Simulation summary

With DFT-LDA, we obtain for Ag2CuGeS4 [I-4] a theoretical bandgap of 0.00 eV.
Calculations on NaAlS2 [P-4m2] with DFT (PBEsol) yield a volume per atom of 22.7 A^3/atom.
With DFT-LDA, we obtain for corundum-type Ga2O3 ((10-10) biaxial strain, ε = -1.2%) a theoretical min. direct gap of 3.195 eV. Measurements on unstrained Ga2O3 (α (corundum), R-3c) find a smallest direct gap of 5.3 eV.
With DFT (PBEsol), we obtain for CdZn3S2Se2 [Amm2] (in the unit cell of MgZn3S2Se2) (remark: doubtful) a static dielectric constant of 9.8.